transition-state theory on HSE06-D3(BJ)//r²SCAN+rVV10 predicts that tris(acetylacetonato)rhodium adsorbed on amorphous Si3N4 with 4.3 NH2 and 4.3 NH per nm² (2.33 nm² cell) (remark: not checked against measurements; one patch of a glass that a learned potential made; the slab has a lower form) has an Arrhenius activation energy Ea,des for desorption of the intact molecule, T = 250 °C of 1.11 eV, a log10 k_des (k_des in s⁻¹) for desorption of the intact molecule at 150 °C of 6.0, a log10 k_des (k_des in s⁻¹) for desorption of the intact molecule at 250 °C of 8.6, a log10 k_des (k_des in s⁻¹) for desorption of the intact molecule at 350 °C of 10.3 and a log10 k_des (k_des in s⁻¹) for desorption of the intact molecule at 450 °C of 11.5.
transition-state theory on r²SCAN+rVV10 predicts that Mo(CO)6 adsorbed on a full inhibitor layer of trimethoxy(phenyl)silane (bound by SiPh(OMe)3 → SiC8H11O2* + CH3O*; 1.1 per nm²), less one molecule per cell, on clean (100) surface of TiN (surface cell area 1.78 nm²) (remark: not checked against measurements; its electronic state is in doubt; with estimated vibrations) has an Arrhenius activation energy Ea,des for desorption of the intact molecule, T = 250 °C of 1.98 eV, a log10 of the attempt frequency for molecular desorption in s⁻¹ at 250 °C of 18.9, a log10 k_des (k_des in s⁻¹) for desorption of the intact molecule at 150 °C of -4.8, a log10 k_des (k_des in s⁻¹) for desorption of the intact molecule at 250 °C of -0.2 and a log10 k_des (k_des in s⁻¹) for desorption of the intact molecule at 350 °C of 2.8.
transition-state theory on r²SCAN+rVV10 gives (cyclopentadienyl)tris(dimethylamido)zirconium adsorbed on a full inhibitor layer of (dimethylamino)trimethylsilane (bound by SiMe3(NMe2) + H* → SiC3H9* + C2H7N; 2.5 per nm²) on a-HfO2 with an OH site density of 6.7 sites/nm² (surface cell area 1.19 nm²) (remark: not checked against measurements; one patch of a glass that a learned potential made; with estimated vibrations) an Arrhenius activation energy Ea,des for desorption of the intact molecule, T = 250 °C of 0.67 eV, a log10 of the attempt frequency for molecular desorption in s⁻¹ at 250 °C of 19.0, a log10 k_des (k_des in s⁻¹) for desorption of the intact molecule at 150 °C of 11.0 and a log10 k_des (k_des in s⁻¹) for desorption of the intact molecule at 250 °C of 12.6.
transition-state theory on ωB97M-V//r²SCAN+rVV10 predicts that bis(ethylbenzene)molybdenum adsorbed on amorphous SiO2 with 4.1 Si-CH3 groups/nm² (surface cell area 1.45 nm²) (remark: not checked against measurements; one patch of a glass that a learned potential made; the slab may have a lower form) has an Arrhenius activation energy Ea,des for desorption of the intact molecule, T = 250 °C of 0.73 eV, a log10 k_des (k_des in s⁻¹) for desorption of the intact molecule at 150 °C of 9.2, a log10 k_des (k_des in s⁻¹) for desorption of the intact molecule at 250 °C of 10.9, a log10 k_des (k_des in s⁻¹) for desorption of the intact molecule at 350 °C of 12.0 and a log10 k_des (k_des in s⁻¹) for desorption of the intact molecule at 450 °C of 12.8.
transition-state theory on optB88-vdW//r²SCAN+rVV10 predicts that H2O adsorbed on a full inhibitor layer of butanoic acid (bound by nPrCOOH → C4H7O2* + ½ H2; 6.1 per nm²) on clean copper (111) surface (surface cell area 1.48 nm²) (remark: r2SCAN+rVV10 missed its lab check on layers' densities and losses; includes a rearrangement of the surface; may be too slow, as its settled product isn't used) has an Arrhenius activation energy Ea,des for desorption of the intact molecule, T = 250 °C of 0.58 eV, a log10 k_des (k_des in s⁻¹) for desorption of the intact molecule at 150 °C of 10.1, a log10 k_des (k_des in s⁻¹) for desorption of the intact molecule at 250 °C of 11.4, a log10 k_des (k_des in s⁻¹) for desorption of the intact molecule at 350 °C of 12.3 and a log10 k_des (k_des in s⁻¹) for desorption of the intact molecule at 450 °C of 13.0.
transition-state theory on rev-vdW-DF2//r²SCAN+rVV10 gives bis(ethylcyclopentadienyl)ruthenium adsorbed on a full inhibitor layer of (dimethylamino)trimethylsilane (bound by SiMe3(NMe2) + H* → SiC3H9* + C2H7N; 2.8 per nm²), less one molecule per cell, on hydroxylated (0001) face of hexagonal wurtzite ZnO with OH in bridging positions at 5.6 groups per nm² (surface cell area 1.44 nm²) (remark: not checked against measurements; the polar slab has an unscreened field; with estimated vibrations) an Arrhenius activation energy Ea,des for desorption of the intact molecule, T = 250 °C of 0.73 eV, a log10 k_des (k_des in s⁻¹) for desorption of the intact molecule at 150 °C of 9.5, a log10 k_des (k_des in s⁻¹) for desorption of the intact molecule at 250 °C of 11.2 and a log10 k_des (k_des in s⁻¹) for desorption of the intact molecule at 350 °C of 12.3.
transition-state theory on optB88-vdW//r²SCAN+rVV10 gives HfCl4 adsorbed on a full inhibitor layer of (dimethylamino)trimethylsilane (bound by SiMe3(NMe2) → SiC5H14N* + ½ H2; 2.2 per nm²), less one molecule per cell, on clean ruthenium (10-10) surface (surface cell area 0.92 nm²) (remark: not checked against measurements; its electronic state is in doubt; r2SCAN+rVV10's magnetism here may be an artefact; with estimated vibrations) an Arrhenius activation energy Ea,des for desorption of the intact molecule, T = 250 °C of 3.11 eV, a log10 k_des (k_des in s⁻¹) for desorption of the intact molecule at 150 °C of -19.2, a log10 k_des (k_des in s⁻¹) for desorption of the intact molecule at 250 °C of -12.1 and a log10 k_des (k_des in s⁻¹) for desorption of the intact molecule at 350 °C of -7.3.
transition-state theory on r²SCAN+rVV10 predicts that MoOF4 adsorbed on a full inhibitor layer of aniline (bound by aniline → C6H6N* + ½ H2; 2.7 per nm²), less one molecule per cell, on bare W(110) (1.48 nm² cell) (remark: not checked against measurements; with estimated vibrations) has an Arrhenius activation energy Ea,des for desorption of the intact molecule, T = 400 °C of 4.39 eV, a log10 of the attempt frequency for molecular desorption in s⁻¹ at 400 °C of 18.5, a log10 k_des (k_des in s⁻¹) for desorption of the intact molecule at 250 °C of -23.9, a log10 k_des (k_des in s⁻¹) for desorption of the intact molecule at 400 °C of -14.4 and a log10 k_des (k_des in s⁻¹) for desorption of the intact molecule at 550 °C of -8.4.
transition-state theory on optB88-vdW//r²SCAN+rVV10 predicts that tetrakis(dimethylamido)hafnium adsorbed on bare cubic TaN(100), distorted (1.54 nm² cell) (remark: not checked against measurements; a structure isn't fully relaxed; includes a rearrangement of the surface; its electronic state is in doubt; the ideal slab's distortion is peculiar to this cell) has an Arrhenius activation energy Ea,des for desorption of the intact molecule, T = 250 °C of 3.63 eV, a log10 k_des (k_des in s⁻¹) for desorption of the intact molecule at 150 °C of -19.4, a log10 k_des (k_des in s⁻¹) for desorption of the intact molecule at 250 °C of -11.1, a log10 k_des (k_des in s⁻¹) for desorption of the intact molecule at 350 °C of -5.5 and a log10 k_des (k_des in s⁻¹) for desorption of the intact molecule at 450 °C of -1.5.
transition-state theory on rev-vdW-DF2//r²SCAN+rVV10 gives bis(ethylbenzene)molybdenum adsorbed on bare TiSi2(001) in the C54 phase (surface cell area 1.57 nm²) (remark: not checked against measurements; a structure isn't fully relaxed; the adsorbed molecule has a nearly broken bond; the slab has a lower form) an Arrhenius activation energy Ea,des for desorption of the intact molecule, T = 250 °C of 2.61 eV, a log10 k_des (k_des in s⁻¹) for desorption of the intact molecule at 150 °C of -11.3, a log10 k_des (k_des in s⁻¹) for desorption of the intact molecule at 250 °C of -5.3, a log10 k_des (k_des in s⁻¹) for desorption of the intact molecule at 350 °C of -1.3 and a log10 k_des (k_des in s⁻¹) for desorption of the intact molecule at 450 °C of 1.6.
transition-state theory on r²SCAN+rVV10 predicts that H2 adsorbed on amorphous Al2O3 with adsorbed O-Ru(C6H6)(chd·H)* (OH density 7.2 per nm²) from the addition of Ru(C6H6)(chd) to O-H* with no gas-phase byproduct (surface cell area 1.11 nm²) (remark: not checked against measurements; one patch of a glass that a learned potential made; the slab has a lower form) has an Arrhenius activation energy Ea,des for desorption of the intact molecule, T = 250 °C of 0.03 eV, a log10 of the attempt frequency for molecular desorption in s⁻¹ at 250 °C of 13.1, a log10 k_des (k_des in s⁻¹) for desorption of the intact molecule at 150 °C of 12.7, a log10 k_des (k_des in s⁻¹) for desorption of the intact molecule at 250 °C of 12.8, a log10 k_des (k_des in s⁻¹) for desorption of the intact molecule at 350 °C of 12.9 and a log10 k_des (k_des in s⁻¹) for desorption of the intact molecule at 450 °C of 12.9.
transition-state theory on rev-vdW-DF2//r²SCAN+rVV10 predicts that bis(ethylcyclopentadienyl)ruthenium adsorbed on a full inhibitor layer of aniline (bound by aniline + OH* → C6H6N* + H2O; 2.7 per nm²), less one molecule per cell, on a-MoO3 surface (4.1 OH nm⁻²) representing the native oxide of molybdenum (surface cell area 1.46 nm²) (remark: not checked against measurements; one patch of a glass that a learned potential made; with estimated vibrations) has an Arrhenius activation energy Ea,des for desorption of the intact molecule, T = 250 °C of 0.72 eV, a log10 k_des (k_des in s⁻¹) for desorption of the intact molecule at 150 °C of 9.6, a log10 k_des (k_des in s⁻¹) for desorption of the intact molecule at 250 °C of 11.3 and a log10 k_des (k_des in s⁻¹) for desorption of the intact molecule at 350 °C of 12.4.